According to DFT-r2SCAN, monoclinic AuGeAs in C2 has a highest polar LO phonon frequency of 260 1/cm. According to DFT-r2SCAN, trigonal CaTaAsO6 in P-31c has a highest polar LO phonon frequency of 736 1/cm. At the DFT-r2SCAN level, orthorhombic BiScO4 in Cmmm shows a highest polar LO phonon frequency of 709 1/cm. At the r2SCAN+U+rVV10 and HSE06 level, monoclinic MnCl2·2H2O in C2/m (remark: has imaginary modes) shows a highest polar LO phonon frequency of 3663 1/cm. According to r2SCAN and HSE06, trigonal LaAlIrO6 in P-31c has a highest polar LO phonon frequency of 752 1/cm. According to DFT-r2SCAN, GaSb3(PO4)6 in R3 has a highest polar LO phonon frequency of 1324 1/cm. According to DFT-r2SCAN, hexagonal Ca2Sn3O8 in P63mc has a highest polar LO phonon frequency of 662 1/cm. According to DFT-r2SCAN, monoclinic K3Co(CN)6 in P21/c has a highest polar LO phonon frequency of 2178 1/cm. At the DFT-r2SCAN level, orthorhombic CaLaGaO4 in Pnma shows a highest polar LO phonon frequency of 709 1/cm. At the DFT-r2SCAN level, cubic Na4Al3Si3O12I in P-43n shows a highest polar LO phonon frequency of 1075 1/cm. At the r2SCAN and r2SCAN+rVV10 level, HgC10N2H8Br2 in Cmmm (remark: has imaginary modes) shows a highest polar LO phonon frequency of 3203 1/cm. According to r2SCAN and PBEsol+U, LaCrS3 in Pnma has a highest polar LO phonon frequency of 374 1/cm. According to r2SCAN and r2SCAN+rVV10, monoclinic LaCuMgTe3 in P21/m has a highest polar LO phonon frequency of 244 1/cm. According to DFT-r2SCAN, Al2Sn(BO3)2F2 in I41/amd has a highest polar LO phonon frequency of 1428 1/cm. According to DFT-r2SCAN, monoclinic YAgW2O8 in C2/m has a highest polar LO phonon frequency of 961 1/cm. According to r2SCAN and r2SCAN+rVV10, rhombohedral Sc2Te3 in R-3 has a highest polar LO phonon frequency of 281 1/cm. According to r2SCAN and r2SCAN+rVV10, Zr2Se3S3 in Pm has a highest polar LO phonon frequency of 530 1/cm. At the r2SCAN+U and HSE06 level, orthorhombic Sr2Fe2O5 in Ima2 shows a highest polar LO phonon frequency of 715 1/cm. According to r2SCAN+U and HSE06, monoclinic KMn2O(HPO4)(PO4) in P21/m has a highest polar LO phonon frequency of 3594 1/cm. At the r2SCAN+U and HSE06 level, orthorhombic MgCr2O6 in Amm2 shows a highest polar LO phonon frequency of 1115 1/cm. At the r2SCAN and r2SCAN+rVV10 level, monoclinic Mg(BF4)2 in C2/m shows a highest polar LO phonon frequency of 1320 1/cm. According to r2SCAN and r2SCAN+rVV10, orthorhombic InAlSeS2 in Cmc21 has a highest polar LO phonon frequency of 517 1/cm. According to DFT-r2SCAN, ScVO2(SeO3)2 in P21/c has a highest polar LO phonon frequency of 1062 1/cm. At the r2SCAN and PBEsol+U level, monoclinic K3Cr11S18 in C2/m shows a highest polar LO phonon frequency of 398 1/cm. According to r2SCAN and r2SCAN+rVV10, chalcostibite CuSbS2 in Pnma has a highest polar LO phonon frequency of 348 1/cm. According to DFT-r2SCAN, hexagonal LuCuO2 in P63/mmc has a highest polar LO phonon frequency of 723 1/cm. At the r2SCAN+U and HSE06 level, monoclinic Y2NiTiO6 in P21/c shows a highest polar LO phonon frequency of 716 1/cm. According to r2SCAN and HSE06, hexagonal MgCrN2 in P63/mmc has a highest polar LO phonon frequency of 791 1/cm. At the DFT-r2SCAN level, tetragonal LaScO2S in P4mm shows a highest polar LO phonon frequency of 579 1/cm. At the DFT-r2SCAN level, cubic K2Sn2O3 shows a highest polar LO phonon frequency of 701 1/cm. According to r2SCAN and HSE06, orthorhombic Gd2ZrO5 in Cmcm has a highest polar LO phonon frequency of 758 1/cm. At the DFT-r2SCAN level, scheelite-type LiScF4 shows a highest polar LO phonon frequency of 649 1/cm.